Calculated properties

| Crystal | Symmetry | Case | Method | Energy relative to the I41/amd ordering [meV per atom] |
|---|---|---|---|---|
| Pb$_{2}$STe | Fddd | I-4m2 ordering | DFT-HSE06 | 0.000 |